formula	space group	functional	volume per atom [A^3/atom]
Y3B2	Pmma, orthorhombic	DFT-r2SCAN	21.1
C14H6N6Se	P-1, triclinic	rev-vdW-DF2	10.6
NaTaWN4	Pna21, orthorhombic	DFT-r2SCAN	17.4
MnInAl2	I4/mcm, tetragonal	DFT-r2SCAN	17.8